Simulation summary

formula, system, functional, deformation energy of the surface [eV], deformation energy of the adsorbate [eV], interaction energy of the deformed adsorbate and surface [eV], nonlocal dispersion term of the adsorption energy [eV], zero-point energy change on adsorption [eV], highest harmonic wavenumber of the adsorbate [cm-1]
SiH₂I₂ on the α-cristobalite SiO₂(101) facet with 4.9 Si–CH₃ moieties per nm², "adsorbed as the whole molecule, 0.61 per square nanometre", r²SCAN+rVV10, 0.03, 0.00, -0.41, -0.30, 0.01, 2265